{"compound": "TbOs2Si2", "space_group": "I4/mmm, #139", "method": "HSE06", "net magnetic moment μ [μB per atom]": 0.0}